DFT results

Task: estimate the r²SCAN+rVV10 result for Y4RhTe2S [P2/m].
Answer: ε2^inter(0.5 eV) 35, ε2^inter(0.75 eV) 23, ε2^inter(1 eV) 9.6, ε2^inter(1.25 eV) 5.6, ε2^inter(1.5 eV) 3.8 and ε2^inter(2 eV) 5.8

Task: estimate the r2SCAN result for PdAu2Sn4 [C2/m].
Answer: ε2^inter(0.5 eV) 78, ε2^inter(0.75 eV) 69, ε2^inter(1 eV) 51, ε2^inter(1.25 eV) 38, ε2^inter(1.5 eV) 31 and ε2^inter(2 eV) 27

Task: estimate the r2SCAN result for WAlSi [P3212].
Answer: ε2^inter(0.5 eV) 26, ε2^inter(0.75 eV) 11, ε2^inter(1 eV) 8.6, ε2^inter(1.25 eV) 11, ε2^inter(1.5 eV) 11 and ε2^inter(2 eV) 15

Task: estimate the r2SCAN result for Sc2Pd4InSn [R-3m].
Answer: ε2^inter(0.5 eV) 45, ε2^inter(0.75 eV) 32, ε2^inter(1 eV) 23, ε2^inter(1.25 eV) 15, ε2^inter(1.5 eV) 26 and ε2^inter(2 eV) 7.2